In2AlGaSe6 (P1) was studied in SCAN (remark: doubtful: it includes the strain energy of another functional's geometry), where its ΔH_mix relative to InGaSe3 (Cc) and InAlSe3 (Cc) equals 0.484 meV per atom.